| formula | case | method | remark | result |
|---|---|---|---|---|
| reaction [B(H2PO4)(OH)2] + H3PO4 ⇌ [B(H2PO4)2(OH)(H2O)] in aqueous solution | ligand, in any protonation state: phosphate | r²SCAN-D4/SMD//B3LYP-D4 with no outer waters | not checked against measurements, and ωB97M-V/SMD's mean absolute error on binding constants is 9.3 log units | log10 of the equilibrium constant at 25 °C -0.9 |
| association equilibrium [WO4]²⁻ + C6H6O3 ⇄ [WO3(C6H5O3)(OH)]²⁻ in aqueous medium | ligand, in any protonation state: maltolate | ωB97M-V/C-PCM//B3LYP-D4 with no outer waters | not checked against measurements, and ωB97M-V/SMD's mean absolute error on binding constants is 9.3 log units | log10 of the equilibrium constant at 25 °C -2.8 |
| aqueous equilibrium [WO3(H3SiO4)]⁻ + H4SiO4 + H2O ⇌ [WO2(H3SiO4)2(OH)(H2O)]⁻ | ligand, in any protonation state: silicate | r²SCAN-D4/SMD//B3LYP-D4 with 12 explicit outer waters | not checked against measurements, and ωB97M-V/SMD's mean absolute error on binding constants is 2.5 log units | log10 of the equilibrium constant at 25 °C -3.0 |
| reaction [Sb(H3SiO4)(OH)2] + H4SiO4 ⇌ [Sb(H3SiO4)2(OH)(H2O)] in aqueous solution | ligand, in any protonation state: silicate | ωB97M-V/SMD//B3LYP-D4 with no outer waters | not checked against measurements, and ωB97M-V/SMD's mean absolute error on binding constants is 9.3 log units | log10 of the equilibrium constant at 25 °C -0.6; standard Gibbs energy of reaction at 25 °C 3.5 kJ/mol |
| formation of [Te(HO2)(OH)3] and H2O from [TeO(OH)2(H2O)] and H2O2 in aqueous solution | ligand, in any protonation state: peroxide | PBE0-D3(BJ)/SMD//B3LYP-D4 with no outer waters | not checked against measurements, and ωB97M-V/SMD's mean absolute error on binding constants is 9.3 log units | log10 of the equilibrium constant at 25 °C -0.1 |
| addition of H⁺ and Br⁻ to neutral [NbO(OH)3(H2O)2] in water to form [NbOBr(OH)2(H2O)2] with elimination of H2O | - | ωB97M-V/C-PCM//B3LYP-D4 with no outer waters and a literature proton hydration energy | not checked against measurements, and ωB97M-V/SMD's mean absolute error on binding constants is 9.3 log units | log10 of the equilibrium constant at 25 °C -0.1 |
| binding of neutral C6H9NO6 to [Zr(OH)4(H2O)2] in water yielding [Zr(C6H6NO6)(OH)(H2O)3] and 2 H2O | ligand, in any protonation state: nitrilotriacetate | PBE0-D3(BJ)/SMD//B3LYP-D4 with 12 explicit outer waters | not checked against measurements, and ωB97M-V/SMD's mean absolute error on binding constants is 2.5 log units; a structure keeps a stray imaginary mode | log10 of the equilibrium constant at 25 °C 19.4 |
| formation of [Hf(C8H4O4)(OH)2(H2O)3] and H2O from [Hf(OH)4(H2O)2] and C8H6O4 in aqueous solution | ligand, in any protonation state: phthalate | ωB97M-V/SMD//B3LYP-D4 with no outer waters | not checked against measurements, and ωB97M-V/SMD's mean absolute error on binding constants is 9.3 log units | log10 of the equilibrium constant at 25 °C 7.8; standard Gibbs energy of reaction at 25 °C -44.5 kJ/mol |
| aqueous ligand-exchange step [TaO(OH)4(H2O)]⁻ + C6H5NO2 = [TaO(C6H4NO2)(OH)3]⁻ + 2 H2O | ligand, in any protonation state: picolinate | r²SCAN-D4/SMD//B3LYP-D4 with 12 explicit outer waters | not checked against measurements, and ωB97M-V/SMD's mean absolute error on binding constants is 2.5 log units | log10 of the equilibrium constant at 25 °C 4.9 |
| formation of [As(H3SiO4)2(OH)] and H2O from [As(H3SiO4)(OH)2] and H4SiO4 in aqueous solution | ligand, in any protonation state: silicate | LC-ωPBE-D3(BJ)/SMD//B3LYP-D4 with no outer waters | not checked against measurements, and ωB97M-V/SMD's mean absolute error on binding constants is 9.3 log units | log10 of the equilibrium constant at 25 °C -0.6 |
| reaction [Te(HO2)(OH)3] + H2O2 ⇌ [Te(HO2)2(OH)2(H2O)] in aqueous solution | ligand, in any protonation state: peroxide | r²SCAN-D4/SMD//B3LYP-D4 with no outer waters | not checked against measurements, and ωB97M-V/SMD's mean absolute error on binding constants is 9.3 log units | log10 of the equilibrium constant at 25 °C -0.5 |
| binding of neutral C3H4O4 to [Mo(OH)4(H2O)2] in water yielding [MoO(C3H2O4)(H2O)3] and 2 H2O | ligand, in any protonation state: malonate | r²SCAN-D4/SMD//B3LYP-D4 with no outer waters | not checked against measurements, and ωB97M-V/SMD's mean absolute error on binding constants is 9.3 log units | log10 of the equilibrium constant at 25 °C 5.1 |
| the aqueous equilibrium [Sb(OH)6]⁻ + C6H6O2 ⇌ [Sb(C6H4O2)(OH)4]⁻ + 2 H2O | ligand, in any protonation state: catecholate | ωB97M-V/SMD//B3LYP-D4 with 12 explicit outer waters | not checked against measurements, and ωB97M-V/SMD's mean absolute error on binding constants is 2.5 log units | log10 of the equilibrium constant at 25 °C 4.6; standard Gibbs energy of reaction at 25 °C -26.0 kJ/mol |
| [WO3(C2H4NO2)(OH)]2- + C2H5NO2 = [WO3(C2H4NO2)2]2- + H2O (aqueous) | ligand, in any protonation state: glycinate | LC-ωPBE-D3(BJ)/SMD//B3LYP-D4 with no outer waters | not checked against measurements, and ωB97M-V/SMD's mean absolute error on binding constants is 9.3 log units | log10 of the equilibrium constant at 25 °C 3.5 |
| ligand exchange between [TaF(OH)5]⁻ and HF yielding [TaOF2(OH)2(H2O)]⁻ and H2O in aqueous solution | - | PBE0-D3(BJ)/SMD//B3LYP-D4 with no outer waters | not checked against measurements, and ωB97M-V/SMD's mean absolute error on binding constants is 9.3 log units | log10 of the equilibrium constant at 25 °C 10.6 |
| binding of neutral C2H5NO2 to [Ru(OH)4(H2O)2] in water yielding [Ru(C2H4NO2)(OH)3(H2O)] and 2 H2O | ligand, in any protonation state: glycinate | PBE0-D3(BJ)/SMD//B3LYP-D4 with 12 explicit outer waters | not checked against measurements, and ωB97M-V/SMD's mean absolute error on binding constants is 2.5 log units | log10 of the equilibrium constant at 25 °C 4.4 |